Simulation summary

Rh2B (#62) by PBEsol => E_form -0.23 eV atom⁻¹
TiCoP(010) surface (#62), film thickness 3.5 Å by PET-OMat-S (machine-learned potential) => surface energy 2.28 J m-2